LAK on r²SCAN geometries run on ZnO (space group P63mc) doped with 2.6×10²¹ cm⁻³ Mo (6.25% of the Zn sublattice), q = 0 dopants in a periodic supercell, undoped-host r2SCAN lattice parameters, site symmetry Cs, scalar-relativistic (remark: not checked against measurements; another form is close in energy, and other methods may prefer it) finished: second-lowest minority-spin Mo d conduction-band level, mean energy above the VBM = 4.60 eV, bottom of the second-lowest minority-spin Mo d level in the conduction band above the valence band edge = 3.95 eV, E_top of the second-lowest minority-spin Mo-d resonance in the conduction band, relative to the valence-band maximum = 6.47 eV, filling of the second-lowest minority-spin Mo d level in the conduction band = 0.0 %, percentage of the second-lowest minority-spin Mo d level in the conduction band localized on Mo = 61 %